Calculated properties

rhombohedral antimony in R-3m (+3.6% biaxial strain parallel to (0001)) was studied in PBE (remark: doubtful), where its DOS near EF (about ±0.2 eV) equals 0.073 states/eV per atom.